| crystal | space group | functional | result | experimental value |
|---|---|---|---|---|
| Zr12O13 | C2 | r²SCAN | ρ 6.87 g/cm^3; cohesive energy (E_coh) 7.19 eV atom⁻¹ | - |
| WC-type TaC | P-6m2 | r²SCAN | ρ 13.86 g/cm^3; cohesive energy (E_coh) 8.05 eV atom⁻¹; electronic density of states at the Fermi level N(EF) 0.379 per eV per atom | TaC (NaCl-type, Fm-3m): cohesive energy = 8.485 eV per atom; TaC (cubic, Fm-3m): density = 14.5 g/cm³ (293 K) |